chalcopyrite CuGaTe2; PBE; average volume per atom: 28 Å³ per atom